Formula & Space group & Theory & Result & measured \\
\hline
CrRuF$_{7}$ & P-1 & r2SCAN+U & mass per unit volume 4.36 g/cc; signed distance to the hull of all other phases (positive above) 55 meV/atom & - \\
KLa$_{2}$OsO$_{6}$ & P2$_{1}$/c & r²SCAN & mass per unit volume 6.68 g/cc; signed distance to the hull of all other phases (positive above) 38 meV/atom; E$_{coh}$ 5.96 eV atom⁻¹ & - \\
SrEuPt$_{2}$P$_{2}$ & P-3m1 & r²SCAN & mass per unit volume 8.98 g/cc; signed distance to the hull of all other phases (positive above) 7 meV/atom; E$_{coh}$ 4.98 eV atom⁻¹; electronic density of states at the Fermi level N(E$_{F}$) 0.74 per eV per atom & - \\
Mn$_{5}$(SO$_{4}$)$_{6}$ & P-1 & r²SCAN & mass per unit volume 3.14 g/cc; E$_{coh}$ 4.57 eV atom⁻¹ & - \\
Zn$_{2}$V$_{2}$O$_{7}$ (zinc pyrovanadate) & P-31m & r2SCAN+rVV10 & mass per unit volume 3.72 g/cc; E$_{coh}$ 5.26 eV atom⁻¹ & - \\
CrWMoO$_{6}$ & P312 & r²SCAN & mass per unit volume 7.53 g/cc; signed distance to the hull of all other phases (positive above) 77 meV/atom; E$_{coh}$ 5.98 eV atom⁻¹ & - \\
Ba$_{2}$SiS$_{4}$ (barium thiosilicate) & Ama2 & r²SCAN & mass per unit volume 3.57 g/cc; signed distance to the hull of all other phases (positive above) 62 meV/atom; E$_{coh}$ 4.77 eV atom⁻¹ & Ba2SiS4 (orthorhombic, Pnma): density 3.88 g/cm³ (direct density measurement) \\
TaNiB2 & Pnma & GGA-PBE & mass per unit volume 11.26 g/cc; E$_{coh}$ 6.99 eV atom⁻¹; electronic density of states at the Fermi level N(E$_{F}$) 0.23 per eV per atom & TaNiB2 (phase not stated): density 10.1 g/cm³ \\
Re$_{2}$O$_{3}$ (rhenium sesquioxide) & R-3c & GGA-PBE & mass per unit volume 13.17 g/cc; signed distance to the hull of all other phases (positive above) 452 meV/atom; E$_{coh}$ 5.90 eV atom⁻¹; electronic density of states at the Fermi level N(E$_{F}$) 0.57 per eV per atom & - \\
CaPt$_{2}$O$_{4}$ & I4$_{1}$/a & r²SCAN & mass per unit volume 9.47 g/cc; signed distance to the hull of all other phases (positive above) 25 meV/atom; E$_{coh}$ 4.96 eV atom⁻¹; electronic density of states at the Fermi level N(E$_{F}$) 0.44 per eV per atom & - \\
MgSn$_{2}$F$_{6}$ & Pnnm & r²SCAN & mass per unit volume 4.28 g/cc; signed distance to the hull of all other phases (positive above) 24 meV/atom; E$_{coh}$ 4.36 eV atom⁻¹ & - \\
PbNiF6 & R-3 & r²SCAN & mass per unit volume 5.90 g/cc; signed distance to the hull of all other phases (positive above) -38 meV/atom; E$_{coh}$ 3.76 eV atom⁻¹ & - \\